According to rev-vdW-DF2, 4H-tin disulfide (P = 4 GPa) has an average volume per atom of 21.0 Å³/atom.
According to HSE06, cubic Cu7Rh in Fm-3m (under biaxial strain of +2% in the (001) plane) has an average volume per atom of 12.3 Å³/atom.
According to LDA, cubic ZnFeMnMo in F-43m has an average volume per atom of 11.8 Å³/atom.
At the MACE-MPA-0 (machine-learned potential) level, rhombohedral In3YGe4O14 in R-3m shows an average volume per atom of 11.1 Å³/atom.